[DFT-r2SCAN] low-density a-InGaZnO4 (ρ = 5.53 g/cm³), Zn atom (bonded to 5 O; 2.53 Å from the defect) at interstitial H (charge +1; as a hydroxyl; nearest metals Ga at 2.3 Å, Zn at 2.4 Å, Zn at 2.5 Å, Zn at 2.5 Å and Ga at 2.9 Å) (remark: such values missed their lab check; a learned potential made the glass): electric quadrupole interaction constant C_Q(⁶⁷Zn) = -21.0 MHz, electric-field-gradient (EFG) asymmetry η = 0.71
[HSE06 on r2SCAN geometries] amorphous mixed oxide of indium, gallium and zinc in the atomic proportions 2:1:3, Zn atom (bonded to 5 O; 2.55 Å from the defect) at interstitial H (charge -1; as H on metal; nearest metals In at 1.9 Å, In at 2.5 Å, In at 2.5 Å, Zn at 2.5 Å and Ga at 2.7 Å) (remark: such values missed their lab check; a learned potential made the glass; usually not the lowest form at this charge): electric quadrupole interaction constant C_Q(⁶⁷Zn) = -28.5 MHz
[HSE06 on r2SCAN geometries] amorphous Ga-Zn oxide (Ga:Zn = 1:5), Zn atom (bonded to 4 O; 3.74 Å from the defect) at an O vacancy (charge +2; the missing O was bonded to 2 Ga and 1 Zn; nearest metals Zn at 2.3 Å, Ga at 2.9 Å, Ga at 2.9 Å, Zn at 3.0 Å and Zn at 3.2 Å) (remark: such values missed their lab check; a learned potential made the glass; includes a lasting rearrangement of the glass): electric quadrupole interaction constant C_Q(⁶⁷Zn) = 30.3 MHz
[r2SCAN with semicore states] a-InZnO (In:Zn = 2:1), Zn atom (bonded to 4 O at 1.94 to 2.09 Å), pristine structure from quench run 6 (remark: such values missed their lab check; a learned potential made the glass): electric quadrupole interaction constant C_Q(⁶⁷Zn) = -23.4 MHz
[HSE06 on r2SCAN geometries] a-InZnO (In:Zn = 1:2), Zn atom (bonded to 3 O; to 4 O without the defect; 2.65 Å from the defect) at an O vacancy (charge +2; the missing O was bonded to 2 In and 2 Zn; nearest metals Zn at 2.2 Å, In at 2.5 Å, Zn at 2.6 Å, In at 2.6 Å and Zn at 3.3 Å) (remark: such values missed their lab check; a learned potential made the glass): electric quadrupole interaction constant C_Q(⁶⁷Zn) = 57.8 MHz
[r2SCAN with semicore states] amorphous Ga-Zn oxide (Ga:Zn = 1:2), Zn atom (bonded to 4 O at 1.92 to 2.02 Å), defect-free, quenched sample 7 (remark: such values missed their lab check; a learned potential made the glass): electric quadrupole interaction constant C_Q(⁶⁷Zn) = 23.1 MHz
[HSE06 on r2SCAN geometries] amorphous mixed oxide of indium, gallium and zinc in the atomic proportions 1:3:6, Zn atom (bonded to 3 O; to 4 O without the defect; 2.08 Å from the defect) at an O vacancy (charge 0; the missing O was bonded to 1 Ga and 3 Zn; nearest metals Ga at 1.6 Å, Zn at 1.6 Å, Zn at 2.1 Å, Zn at 2.4 Å and Ga at 3.4 Å) (remark: such values missed their lab check; a learned potential made the glass): electric quadrupole interaction constant C_Q(⁶⁷Zn) = 37.9 MHz
[LAK on r2SCAN geometries] amorphous mixed oxide of indium, gallium and zinc in the atomic proportions 1:1:2, Zn atom (bonded to 4 O; 2.95 Å from the defect) at an O vacancy (charge +2; the missing O was bonded to 1 Ga and 3 Zn; nearest metals Zn at 2.1 Å, Zn at 2.3 Å, Ga at 2.9 Å, Zn at 2.9 Å and Zn at 3.4 Å) (remark: such values missed their lab check; a learned potential made the glass; the sign means little, as η is near 1): electric quadrupole interaction constant C_Q(⁶⁷Zn) = -27.4 MHz
[HSE06 on r2SCAN geometries] amorphous mixed oxide of indium, gallium and zinc in the atomic proportions 3:1:1, Zn atom (bonded to 4 O; to 5 O without the defect; 2.57 Å from the defect) at an O vacancy with one H 3.6 Å away (charge -1; as H on metal; the missing O was bonded to 2 In and 1 Zn; the metals nearest to the vacant site are In at 1.6 Å, In at 2.1 Å, In at 2.2 Å, Zn at 2.6 Å and Zn at 3.1 Å) (remark: such values missed their lab check; a learned potential made the glass; it may ionize in a larger cell; metals trap two of the electrons, and in HSE06 such forms are almost never as stable as charge +1; the sign means little, as η is near 1): electric quadrupole interaction constant C_Q(⁶⁷Zn) = -24.6 MHz
[r2SCAN with semicore states] a-InZnO (In:Zn = 1:5), Zn atom (bonded to 4 O at 1.88 to 2.17 Å) (the lower in coupling of 2 such), pristine structure from quench run 4 (remark: such values missed their lab check; a learned potential made the glass): electric quadrupole interaction constant C_Q(⁶⁷Zn) = -38.2 MHz
[LAK on r2SCAN geometries] a-InZnO (In:Zn = 1:3), Zn atom (bonded to 4 O; 3.42 Å from the defect) at an O vacancy (charge 0; the missing O was bonded to 2 In and 1 Zn; nearest metals In at 2.0 Å, In at 2.1 Å, Zn at 2.6 Å, Zn at 2.8 Å and Zn at 3.4 Å) (remark: such values missed their lab check; a learned potential made the glass; it may ionize in a larger cell): electric quadrupole interaction constant C_Q(⁶⁷Zn) = 18.4 MHz
[r2SCAN with semicore states] amorphous In-Zn oxide (In:Zn = 5:1), Zn atom (bonded to 4 O at 1.94 to 2.06 Å), defect-free, quenched sample 6 (remark: such values missed their lab check; a learned potential made the glass): electric quadrupole interaction constant C_Q(⁶⁷Zn) = 11.9 MHz